DFT results

- tetragonal PtPd9Au2 (space group #123), V_Pd× center (site 1 of 4), 24-atom cell, μi = μi(pure element): PBEsol formation energy E_f 1.28 eV
- triclinic InGa5P3Sb3 (space group #1), In_i× center, 24-atom cell, μi = μi(pure element): SCAN (remark: doubtful: it includes the strain energy of another functional's geometry) formation energy E_f 2.19 eV
- monoclinic PbSnO3 (space group #15), Pb_Sn× center (site 1 of 2), 40-atom cell, μi = μi(pure element): HSE06 formation energy E_f 2.91 eV
- monoclinic Pb6S2SeTe3 (space group #5), V_S× center (site 2 of 2), 36-atom cell, μi = μi(pure element): r2SCAN+rVV10+SOC (remark: doubtful: it includes the strain energy of another functional's geometry) formation energy E_f 2.32 eV